DFT results

Calculations on TlNbSe2 (P-6m2) with r2SCAN yield a density ρ of 8.18 g/cc, an E_compound − E_competing phases of -13 meV/atom, an atomisation energy per atom of 4.25 eV per atom and a N(EF) of 0.32 per eV per atom.
With r2SCAN, we obtain for Ni4SnSb12 (Im-3) an atomic volume of 23.3 Å^3/atom.
When CdSe (α, P63mc) is measured, the formation enthalpy is -143.1 kJ/mol (298.15 K, selected value from second and third law evaluations, vapour pressure and EMF). Calculations on zinc-blende CdSe (F-43m) with r2SCAN yield a ΔEf of -0.77 eV per atom.
In experiments on LiAsO3 (C2/c), the density is 3.66 g/cm³ (single crystal, pycnometry). Calculations on ilmenite-type LiAsO3 (R-3) with r2SCAN+rVV10 yield a density ρ of 4.61 g/cc, an E_compound − E_competing phases of -55 meV/atom and an atomisation energy per atom of 4.42 eV per atom.
Calculations on HoMgNi2As2 (P-3m1) with r2SCAN yield a density ρ of 7.91 g/cc, an E_compound − E_competing phases of 62 meV/atom and a N(EF) of 0.49 per eV per atom.
With r2SCAN, we obtain for Sr2Cu(SeO3)2Cl2 (P2_1/c) a G-modulus of 27 GPa and an elastic modulus (E) of 69 GPa.
Calculations on Fe5AlSi4(012) surface (P2_12_12_1) with r2SCAN yield a surface energy σ of 2.06 J m⁻².
Calculations on alpha-Nb2C(211) surface (Pnma) with r2SCAN yield a surface energy σ of 2.93 J m⁻².
Calculations on SrCaGe (Pnma) with HSE06 yield a calculated smallest direct band-gap energy Eg,dir of 0.88 eV and a calculated Eg^SOC of 0.86 eV.
With HSE06, we obtain for Mg4TeSe3 (I-42m) a calculated band gap Eg of 3.30 eV.
With r2SCAN+rVV10, we obtain for Ag2HgSnSe2S2(011) surface (C2) a surface energy σ of 0.41 J m⁻².
Experiment gives Ni3Sb (Pmmn) a formation enthalpy of -75.3 kJ/mol, or -0.195 eV/atom (δ). With PBEsol, we obtain for Ni3Sb (Pmmn) a ΔEf of -0.18 eV per atom.